With PBE, we obtain for ThCr2Si2-type LaPd<sub>2</sub>As<sub>2</sub> a density of states within about 0.2 eV of the Fermi level of 0.338 states/eV per atom, a Drude plasma energy (mean over directions) of 4.046 eV, a Drude plasma energy (in the basal plane) of 3.675 eV, a Drude plasma energy (along c) of 4.701 eV, a resistivity times mean free path, ρλ (mean over directions) of 18.36 10⁻¹⁶ Ω m² and a resistivity times mean free path, ρλ (in the basal plane) of 22.46 10⁻¹⁶ Ω m².
Calculations on SnBi (Pm-3m) with PBEsol (remark: doubtful) yield a density of states within about 0.2 eV of the Fermi level of 0.609 states/eV per atom.